Simulation summary

Ta2VN3 (Amm2) | OFR2 (remark: doubtful: it includes the strain energy of another functional's geometry) | ΔHf -1.36 eV/atom
CsCuCdS2 (Cmme) | PBEsol | ΔHf -0.72 eV/atom